Simulation summary

| Crystal | Case | Functional | Remark | Difference of the Sb 3d binding energy from that of gaseous SbH3 (the solid's counted from the valence band maximum of Si0.75Ge0.25, and the gas's from the vacuum level) [eV] |
|---|---|---|---|---|
| HfO₂/SiO₂/strained-Si₀.₇₅Ge₀.₂₅(001) stack (Si in-plane lattice parameter) | added Sb atom (bonded to 2 Ge at 2.59 to 2.60 Å and 1 Si at 2.63 Å; 0.2 Å into the Si0.75Ge0.25 from the Si0.75Ge0.25/SiO2 interface at the channel's lower face) at a Si dangling bond (backed by two Ge and one Si) with Sb in place of the Si (charge 0; 0.2 Å into the Si0.75Ge0.25 from the Si0.75Ge0.25/SiO2 interface at the channel's lower face) in a stack | HSE06 ΔSCF | atoms' shifts narrowly missed their lab check; one small model of the interface; the alloy is an ordered stand-in | -8.07 |